DFT results

Within r2SCAN+D3(BJ), Te-site I (I_{Te}) (site 3 of 3) in MgZn₂Te₃ (magnesium zinc telluride) [Cc] (1-in-18 replacement) is found to have a calculated widest gap near the Fermi level of 2.145 eV and a calculated gap between filled and empty levels of 0.000 eV.
Within HSE06, In-site Cd (Cd_{In}) in InGa₅Sb₆ (indium gallium antimonide) [P1] (1-in-4 replacement) is found to have a calculated widest gap near the Fermi level of 0.385 eV and a calculated gap between filled and empty levels of 0.000 eV.
Neutral interstitial Br (Brᵢ) in KSnBr₃ (potassium tin bromide) [Cmcm] (30-atom host supercell) was studied in HSE06, where its calculated widest gap near the Fermi level equals 2.288 eV and its calculated gap between filled and empty levels equals 0.000 eV.
S-site Te (Te_{S}) (site 2 of 2) in CdHgS₂ (cadmium mercury sulfide) [Pmc2₁] (1-in-16 replacement) was studied in MS-PBEl, where its calculated widest gap near the Fermi level equals 0.521 eV and its calculated gap between filled and empty levels equals 0.521 eV.
A neutral S-on-C antisite defect (S_{C}) (2-fold site) in H₈CdC₄N₆S₄ [P1̄] (46-atom host supercell) was studied in B1WC, where its calculated widest gap near the Fermi level equals 3.077 eV and its calculated gap between filled and empty levels equals 3.077 eV.
Within HSE06, X2-Sc₂SiO₅ is found to have a calculated widest gap near the Fermi level of 6.395 eV and a calculated gap between filled and empty levels of 6.395 eV.
A neutral Zn interstitial in Hg2Zn3S3Se2 [R3m] (40-atom cell) was studied in HSE06, where its calculated widest gap near the Fermi level equals 0.473 eV, its calculated gap between filled and empty levels equals 0.473 eV, its net spin moment of the cell equals 0.000 μB and its largest spin moment on one atom equals 0.000 μB.
Sn-site Zr (Zr_{Sn}) in cassiterite (SnO₂) (1-in-8 replacement) was studied in DD-r2SCANH, where its calculated widest gap near the Fermi level equals 4.138 eV and its calculated gap between filled and empty levels equals 4.138 eV. Experimentally, undoped SnO2 (P42/mnm) has a band gap of 3.5 eV (approximate).
I-site Te (Te_{I}) (site 3 of 3) in CuInBrI₃ [P1] (1-in-15 replacement) was studied in HSE06, where its calculated widest gap near the Fermi level equals 1.361 eV, its calculated gap between filled and empty levels equals 1.266 eV, its net spin moment of the cell equals 1 μB and its largest spin moment on one atom equals 0.381 μB.
Within DD-r2SCANH, Bi substituting for Ge in PdGeS3 [C2/m] (1 in 6) (remark: doubtful) is found to have a calculated widest gap near the Fermi level of 1.087 eV.
Within r2SCAN, Br substituting for S in Ac2SH4 [R-3m] (1 in 7) is found to have a calculated widest gap near the Fermi level of 3.102 eV and a calculated gap between filled and empty levels of 0.000 eV.
Within r2SCAN, a neutral N vacancy (V_{N}) in CsNiC₂N₂Br [I4/mmm] (28-atom host supercell) is found to have a calculated widest gap near the Fermi level of 0.797 eV and a calculated gap between filled and empty levels of 0.797 eV.